crystal  space group  case  method  remark  result
NbZrTi2Ge2Si6  C222, No. 21  (010)-plane biaxial strain: +0.8%  PET-OMat-S (machine-learned potential)  -  volume 15.7 Å³ per atom
In3Se2S  -  two-dimensional crystal  r2SCAN+D3(BJ)  doubtful  hole mass (harmonic mean over directions) 3.622 m_e
Li4Fe3NiO8  R-3m  -  r²SCAN  -  largest spin moment on one atom 4.064 μB
InScN2  P3m1  -  MS2  doubtful  hole mass (harmonic mean over directions) 0.516 m_e